Computed values

With rev-vdW-DF2, we obtain for HfZrAg10 in I4/mmm (remark: doubtful: it includes the strain energy of another functional's geometry) a formation energy referenced to the P4/mmm phases of ZrAg5 and HfAg5 of 0.550 meV per atom.